Simulation summary

compound; symmetry; method; formation energy per atom [eV atom⁻¹]
orthorhombic Ti4MgN5; Immm; r²SCAN; -1.81